Calculated properties

* WSeTe, 2D sheet: DFT (PBEsol) lattice constant a 3.383 angstrom, average nearest-neighbor distance 2.594 angstrom, out-of-plane distance between the outermost atoms 3.492 angstrom
* CaS2 (#139): DFT-LDA me* 0.54 m0